Crystal	Space group	System	experiment	Functional	Remark	Result
K6Si2O7	No. 14	uniaxial [010] strain of +0.8%	-	r²SCAN	-	distance from Si to its farthest first-shell neighbor 1.685 angstrom; avg. transverse strain εT -0.274 %
TiCoBi	No. 216	lattice parameters set to ZrCoBi values	-	r²SCAN	doubtful	total magnetic moment per atom 0.00 μB/atom
ordered Bi2SbTe2.5Se0.5	No. 156	(0001) in-plane biaxial strain of +2%	-	PBE+D3(BJ)	-	average volume per atom 32.6 Å³/atom
CuPt-ordered In0.5Ga0.5Sb	No. 160	(0001) in-plane biaxial strain of -2%	-	PBEsol	-	average volume per atom 30.7 Å³/atom
MoRu2Co3	No. 156	-	-	PBEsol	-	average volume per atom 12.2 Å³/atom
Sn2PtS3Se3	No. 8	-	-	r2SCAN+rVV10	-	computed Eg (direct) 1.433 eV
BaNaAl8	No. 65	-	-	PBE	-	density 2.758 g/cm³; mean nearest-neighbour distance 2.824 angstrom; cell parameter a 6.258 angstrom; length of lattice vector b 11.60 angstrom; c 6.240 angstrom; average of the 16 shortest interatomic distances from the Na site 3.519 angstrom
MnFeGe	P63/mmc	-	a = 4.104, c = 5.223 Å (MnGeNi type, hexagonal)	PBEsol	-	cell parameter a 4.043 angstrom; c 4.952 angstrom; density 8.691 g/cm³; mean nearest-neighbour distance 2.381 angstrom; shortest bond length from Fe to its first coordination sphere 2.334 angstrom; distance from Fe to its farthest first-shell neighbor 2.642 angstrom